{"formula": "gaseous SbOF3⁻", "case": "doublet, anion of: trifluorooxoantimony", "xc": "ωB97X-D3(BJ)", "largest angle subtended at Sb by F and O [°]": 112}